When the (010) surface of Ni2SiGe (Pmc21) (5.8 Å film) is calculated with DFT-PBE, the WF is 4.33 eV.
When Sc3AlIn2N6 (C2/m) is calculated with DFT (r2SCAN), the me* is 0.51 m₀.
When the BaCuP(11-20) surface (P63/mmc) (8.2 Å thin film) is calculated with DFT (LDA), the γ_surf is 0.86 J/m².
When the manganese phosphide(100) surface (Pnma) (5.2 Å thin film) is calculated with DFT-PBE, the WF is 4.67 eV.
When an isolated sheet of NbSSe (R3m) (2-layer stack) is calculated with PBE+D3(BJ) (remark: doubtful), the WF is 5.63 eV.
We ran DFT-PBEsol on the (110) surface of NiAg (Pm-3m) (12.7 Å film) and found that its WF is 4.82 eV.
We ran DFT-PBE on Al_Cu⁰ in Cu2InAlO4 (P-3m1) (32-atom host supercell, chemical potentials taken from the elemental phases) (remark: doubtful: it includes the strain energy of another functional's geometry) and found that its E_form is -0.86 eV.
We ran DFT-PBEsol on the (100) surface of NbNiAl2 (I-4m2) (9.4 Å film) and found that its γ_surf is 2.01 J/m².